K3Ce2PaTe6 in C2/m by r2SCAN+rVV10 → volume 37.4 Å³/atom
BaLaIn in P4/nmm by r2SCAN → states at the Fermi level per eV per atom of its element (Ba 5d) 0.57, states at the Fermi level per eV per atom of its element (La 5d) 0.73, states at the Fermi level per eV per atom of its element (La 4f) 0.11, states at the Fermi level per eV per atom of its element (In 5s) 0.024, states at the Fermi level per eV per atom of its element (In 5p) 0.66
Sc2TiZn3 in P4/mmm by r2SCAN → largest spin moment within a sphere 0.81 μB
Ti6CrSb2 in P-62m by r2SCAN → formation energy -0.32 eV/atom
PrFe4B4 in P4_2/n by r2SCAN → elastic constant (C11) 297 GPa, elastic constant (C12) 115 GPa, elastic constant (C13) 49.0 GPa, elastic constant (C33) 385 GPa, elastic constant (C44) 98.7 GPa, elastic constant (C66) 111 GPa
Li4Ho3TmS8 in R-3m by r2SCAN → nearest neighbours (Tm–S) 2.70 Å, nearest neighbours (Ho–S) 2.71 Å, nearest neighbours (Li–S) 2.72 Å
La4Zn3Sb8 in I-42m by r2SCAN+rVV10 → elastic constant (C11) 127 GPa, elastic constant (C12) 30.5 GPa, elastic constant (C13) 42.8 GPa, elastic constant (C33) 75.4 GPa, elastic constant (C44) 40.6 GPa, elastic constant (C66) 33.2 GPa
EuNi2Ga3 in Cmcm by r2SCAN → plasma frequency 2.85 eV, rms Fermi velocity 2.93 ×10⁵ m/s, resistivity times mean free path 19.2 ×10⁻¹⁶ Ω m², lowest plasma frequency 2.66 eV, highest plasma frequency 3.05 eV, resistivity times mean free path along best axis 17.1 ×10⁻¹⁶ Ω m²
C12H23BrO3 in P-1 by r2SCAN+rVV10 → volume 8.4 Å³/atom
La2MgSnO6 in R-3 by r2SCAN → quadrupole coupling size (Mg) 2.05 MHz, highest NQR line (Mg) 0.614 MHz, field gradient Vzz (Sn) 1.83 ×10²¹ V/m², field gradient's asymmetry (Sn) 0.00, field gradient Vzz (O) 3.88 ×10²¹ V/m², field gradient's asymmetry (O) 0.59
LaPd3Ge2 in P6_3/mmc by r2SCAN → electrons per atom (filled shells, La 5d) 2.1, band centre from the Fermi level (filled shells, La 5d) -2.40 eV, electrons per atom (filled shells, La 4f) 0.2, band centre from the Fermi level (filled shells, La 4f) -1.88 eV, electrons per atom (filled shells, Pd 4d) 9.2, band centre from the Fermi level (filled shells, Pd 4d) -3.36 eV
Ba2CaPd4Sn3 in P-4m2 by r2SCAN → permittivity at 633 nm (ε1) -4.7, permittivity at 633 nm (ε2) 9.2
Sc2TiNiIr2Al3 in Amm2 by r2SCAN → interband ε2 (3 eV) 15, interband ε2 (5 eV) 10
ScAg8Al4 in I4/mmm by r2SCAN → states at the Fermi level 0.37 per eV per atom
Ta2CrMn in Fm-3m by r2SCAN → interband ε2 (3 eV) 27, interband ε2 (5 eV) 15
RuRh in P-6m2 by r2SCAN → electrons per atom (filled shells, Ru 4d) 7.2, band centre from the Fermi level (filled shells, Ru 4d) -3.27 eV, electrons per atom (filled shells, Rh 4d) 8.1, band centre from the Fermi level (filled shells, Rh 4d) -3.54 eV